Simulation summary

Ti₂VMoN₂ (Imm2), -1% uniaxial strain along [010] by LDA => V/N 11.4 Å³ per atom
wurtzite ZnS, -2.4% biaxial strain in the (11-20) plane by revPBE (remark: doubtful) => mean biaxial stress (tension positive) -2.908 GPa
NiBrI (R3m), +3% biaxial strain in the (0001) plane by vdW-DF-C09 => magnetization M 0.00 Bohr magnetons per atom
Ba₂BiTaS₆ (Fm3̄m), at 2 GPa by PBE => computed bandgap energy 1.02 eV
MnNiAg2 (P4/mmm) by LDA => crystal density 9.829 g/cm^3, mean nearest-neighbour distance 2.629 Å, cell length a 3.189 Å, length of lattice vector c 5.470 Å, average Ag-site bond length (12 nearest neighbors) 2.746 Å
CuZr (Cmcm) by EAM (force field) => ΔE relative to Cm 0.00 meV per atom
Ba₂BiTaO₆ (Amm2) by PBEsol (remark: doubtful) => harmonic average of the effective mass of holes over crystal directions 0.385 mₑ
SrTi2GeO6 (P4/mmm), on the lattice of SrTi2SnO6 by r²SCAN => computed minimum direct band gap 2.466 eV
ordered In₀.₅Ga₀.₅N (P3m1) by PET-MAD-S 1.6 (machine-learned potential) => lowest zone-centre optic mode frequency (negative when imaginary) 111.2 cm^-1
Rb2HCl (P4/mbm) by PBE => V/N 29.8 Å³ per atom
ordered Sn₀.₅Ge₀.₅O₂ (Cmmm), -2% biaxial strain in the (001) plane by PET-OMat-S (machine-learned potential) => lowest zone-centre optic mode frequency (negative when imaginary) 90.15 cm^-1
SrCaAl2O6 (P4/mmm) by PBE => density of electronic states g(E) within roughly 0.2 eV on either side of the Fermi level 0.641 states/eV per atom